DFT results

DFT (PBEsol) gives a neutral vacancy on the Ti sublattice (site 1 of 2) in ZrTi2VS8 (P-1, triclinic) (calculated in a cell of 36 atoms) a D(E) averaged from about 0.4 eV below to about 0.4 eV above EF of 0.369 states/eV per atom, a total spin moment per cell of 0.000 μB and a maximum atom-resolved spin moment of 0.000 μB.
OFR2 predicts that HfZrPt2 (P4mm, tetragonal) has a D(E) averaged from about 0.4 eV below to about 0.4 eV above EF of 0.831 states/eV per atom.
PET-OMAD-S (machine-learned potential) gives a neutral vacancy on the Mg sublattice (site 3 of 3) in Mg3Zn3S4Te2 (P3m1, trigonal) (36-atom supercell, referenced to the pure elements) an E_form of 2.26 eV.
DFT (r2SCAN) predicts that a neutral vacancy on the In sublattice (site 1 of 6) in In6AlP5Sb2 (R3m, rhombohedral) (calculated in a cell of 42 atoms) (remark: doubtful) has a total spin moment per cell of 0.936 μB.
DFT (r2SCAN) predicts that the (10-10) surface of Y6MoSb2 (P-62m) (21.0 Å film) has a specific surface energy of 0.89 J/m^2.
DFT (r2SCAN) predicts that a vanadium substitutional on Ir (site 1 of 2) in TaIr (Pmma, orthorhombic) (1/12 substitution) has a D(E) averaged from about 0.4 eV below to about 0.4 eV above EF of 0.754 states/eV per atom.
DFT (PBEsol) gives MgPdAu6 (100) (I4/mmm, tetragonal) (10.0 Å thick film) (remark: doubtful) a D(E) averaged from about 0.2 eV below to about 0.2 eV above EF of 0.339 states/eV per atom.
DFT-LDA predicts that a Mn substitutional on Cr in CrCo2Zn2 (I4/mmm, tetragonal) (1/5 substitution) has a D(E) averaged from about 0.4 eV below to about 0.4 eV above EF of 0.764 states/eV per atom.
AK13 predicts that a P substitutional on O (site 2 of 3) in MgO (Ibam, orthorhombic) (1/24 substitution) has a total spin moment per cell of 1 μB and a maximum atom-resolved spin moment of 0.365 μB.
DFT (r2SCAN) predicts that In4GaB2As7 (Imm2) has a cell parameter a of 3.975 angstrom, a cell parameter along the b axis of 28.32 angstrom and a unit-cell parameter c of 5.670 angstrom.
HISS gives a neutral Cu-on-As antisite defect (next to 3 Cu) in Sr2NiCuAs2 (P-6m2, hexagonal) (calculated in a cell of 24 atoms) (remark: doubtful) a D(E) averaged from about 0.4 eV below to about 0.4 eV above EF of 0.192 states/eV per atom.
DFT (r2SCAN) predicts that Os substituting for Fe (next to 12 Fe and 2 Si) in Fe2Si (P4/mmm) (1 in 16) (remark: doubtful: it relaxed to a cell whose proportions differ from the given one's by over 8%) has a D(E) averaged from about 0.4 eV below to about 0.4 eV above EF of 0.608 states/eV per atom, a spin polarisation near the Fermi level of -12.16 %, a total spin moment per cell of 20.86 μB and a maximum atom-resolved spin moment of 2.869 μB.